DFT results

Compound, Space group, Functional, Result
Ag1 Cu1 S3 Ti1, P21/m, r²SCAN, 46 component of the elastic stiffness tensor in Voigt notation 10.0 GPa
DyRuB2, Pnma, r²SCAN, 11 component of the elastic stiffness tensor in Voigt notation 331 GPa; 12 component of the elastic stiffness tensor in Voigt notation 88.6 GPa; 13 component of the elastic stiffness tensor in Voigt notation 129 GPa; 22 component of the elastic stiffness tensor in Voigt notation 384 GPa; 23 component of the elastic stiffness tensor in Voigt notation 140 GPa; 33 component of the elastic stiffness tensor in Voigt notation 335 GPa
Mo1 Si1 Ti2, P4/mmm, r²SCAN, 11 component of the elastic stiffness tensor in Voigt notation 289 GPa; 12 component of the elastic stiffness tensor in Voigt notation 103 GPa; 13 component of the elastic stiffness tensor in Voigt notation 136 GPa; 33 component of the elastic stiffness tensor in Voigt notation 259 GPa; 44 component of the elastic stiffness tensor in Voigt notation 132 GPa; 66 component of the elastic stiffness tensor in Voigt notation 65.7 GPa
Au3 O4, P21/c, r²SCAN, 11 component of the elastic stiffness tensor in Voigt notation 80.3 GPa; 12 component of the elastic stiffness tensor in Voigt notation 74.2 GPa; 13 component of the elastic stiffness tensor in Voigt notation 77.1 GPa; 22 component of the elastic stiffness tensor in Voigt notation 180 GPa; 23 component of the elastic stiffness tensor in Voigt notation 75.0 GPa; 33 component of the elastic stiffness tensor in Voigt notation 164 GPa
C16H11N3, P-1, r²SCAN+rVV10, 24 component of the elastic stiffness tensor in Voigt notation -2.2 GPa; 25 component of the elastic stiffness tensor in Voigt notation 0.0 GPa; 26 component of the elastic stiffness tensor in Voigt notation -2.6 GPa; 34 component of the elastic stiffness tensor in Voigt notation 4.4 GPa; 35 component of the elastic stiffness tensor in Voigt notation -0.5 GPa; 36 component of the elastic stiffness tensor in Voigt notation 1.4 GPa
Co1 O6 Pb1 Se2, Pna21, r²SCAN+U, 11 component of the elastic stiffness tensor in Voigt notation 75.9 GPa; 12 component of the elastic stiffness tensor in Voigt notation 43.5 GPa; 13 component of the elastic stiffness tensor in Voigt notation 36.3 GPa; 22 component of the elastic stiffness tensor in Voigt notation 76.6 GPa; 23 component of the elastic stiffness tensor in Voigt notation 42.5 GPa; 33 component of the elastic stiffness tensor in Voigt notation 162 GPa
Ca2 Ga1 Pd2, C2/c, r²SCAN, 11 component of the elastic stiffness tensor in Voigt notation 114 GPa; 12 component of the elastic stiffness tensor in Voigt notation 46.1 GPa; 13 component of the elastic stiffness tensor in Voigt notation 57.6 GPa; 22 component of the elastic stiffness tensor in Voigt notation 98.5 GPa; 23 component of the elastic stiffness tensor in Voigt notation 46.6 GPa; 33 component of the elastic stiffness tensor in Voigt notation 105 GPa
F3 Sc1, Pm-3m, r²SCAN, 11 component of the elastic stiffness tensor in Voigt notation 258 GPa; 12 component of the elastic stiffness tensor in Voigt notation 18.8 GPa; 44 component of the elastic stiffness tensor in Voigt notation 18.9 GPa